DFT results

Task: estimate the PBE result for CuAu4(10-11) surface (R-3m) (5.0 Å film).
Answer: electron work function 5.11 eV

Task: estimate the r2SCAN result for Y2AsPO8 (I-4m2).
Answer: hole effective mass mh* harmonically averaged over directions 3.491 mₑ and YAsO4–YPO4 mixing energy (I41/amd endmembers as reference) 6.626 meV atom⁻¹

Task: estimate the r2SCAN result for ordered Cs0.5Rb0.5CdBr3 (Fm-3m).
Answer: E_f -1.56 eV/atom

Q: What does PBEsol give for Hf2CN (P4/mmm)?
A: The mean density of states in a window of roughly ±0.4 eV centred on EF is 0.221 states/eV per atom.